Calculated properties

We ran HSE06 on MAX-phase Nb2GaC (biaxially strained by -1.5% in the (0001) plane) and found that its volume is 14.0 Å³ per atom.
We ran PET-OMat-S (machine-learned potential) on Sr2MnSnO6 [I4/m] (under biaxial strain of +2.4% in the (001) plane, other dimensions fixed) and found that its energy relative to the unstrained cell is 13.64 meV/atom and its mean in-plane stress, positive in tension is 6.757 GPa.
We ran PBEsol on HgIn2Se2 [R-3m] (remark: doubtful: it relaxed to a cell whose proportions differ from the given one's by over 8%) and found that its calculated band gap is 0.31 eV.
We ran r2SCAN+rVV10 on Zr3S2Se3Te [P3m1] and found that its bulk modulus is 33 GPa.
We ran HSE06 on CoCu2In2 [P3m1] and found that its density of states within about 0.2 eV of the Fermi level is 0.310 states/eV per atom and its spin polarisation near the Fermi level is -32.67 %.
When SnB2O3Br2 [P31m] is calculated with SCAN+rVV10, the calculated band gap is 0.62 eV.
We ran RPA@r2SCAN on MgHf2C [R3m] and found that its formation energy is -0.48 eV per atom.
We ran HSE06 on InCuSb2 [P2/m] (lattice fixed to that of InAuSb2) and found that its density of states within about 0.2 eV of the Fermi level is 0.386 states/eV per atom.